Computed values

compound & space group & method & average electron effective mass [m_e] \\
\hline
Na₂PH & No. 107 & r2SCAN & 0.48 \\
Bi₃O₄Br & No. 123 & PBEsol & 0.25 \\
SnGeSi₂O₈ & No. 71 & PBEsol & 0.30 \\
CuZn₂AlS₄ & No. 121 & r2SCAN+D3(BJ) & 0.22 \\